Simulation summary

1. gallium mononitride (GaN), (Zn_Ga + Ca_Ga) complex, charge -1, spin 1/2, about Cs symmetry, nucleus: Ga with 4 N at 1.92 to 1.94 Å, 1.92 Å from the atom with the most spin, mean of 2 alike: r2SCAN on HSE06 geometries (remark: the isotropic part lacks core polarization; in a test radical the isotropic part was over 25% off the all-electron value) isotropic hf interaction constant a of ⁶⁹Ga -91.8 MHz, ⁶⁹Ga anisotropic hyperfine parameter b (A∥ = a + 2b) 1.52 MHz